compound; space group; system; method; result
Mg2Cd; C2/c; on the lattice of Mg2Rh; WC; density of states within about 0.2 eV of the Fermi energy 0.290 states/eV per atom
ZrRhPdCu; Pmmm; -; rev-vdW-DF2; "density of states within about 0.2 eV of the Fermi energy 0.197 states/eV per atom; ⟨v_F⟩ 4.253 10⁵ m/s"
AsGa4N2P; R3m; constrained to the Al4N2PAs lattice; MS-PBEl; density of states within about 0.2 eV of the Fermi energy 0.070 states/eV per atom
intermetallic PdAl3; P21/m; -; LDA; density of states within about 0.2 eV of the Fermi energy 0.293 states/eV per atom